DFT results

Mn2CoIrNi5 (Cm) by DFT (LDA) (remark: doubtful: it includes the strain energy of another functional's geometry) -> mixing enthalpy with respect to C2/m Mn2Co2Ni5 and C2/m Mn2Ir2Ni5 13.28 meV per atom